Crystal  System  Method  Remark  Mean Cl-Nb ICOHP (added Cl bonded to 2 Nb) [eV]  Mean Cl-Nb bond order ICOBI (added Cl bonded to 2 Nb)
initially bare NbN(100), after replacing 5.2 N per nm² by 3 Cl each  in-plane supercell area: 0.78 nm2  r²SCAN+rVV10  a rebuilt layer, which a real surface needn't reach; from a provisional projection; the slab may be too thin  -3.33  0.50